First-principles data

Task: estimate the PET-OMat-S (machine-learned potential) result for ruthenium palladium arsenide (RuPdAs) (F-43m) (remark: without LO-TO splitting).
Answer: highest optical phonon frequency at Γ 239 cm-1

Q: What does SevenNet-l3i5 (machine-learned potential) give for CrAu3 intermetallic (Pm-3m) (on the lattice of CrIr3) (remark: without LO-TO splitting)?
A: The highest optical phonon frequency at Γ is 239 cm-1.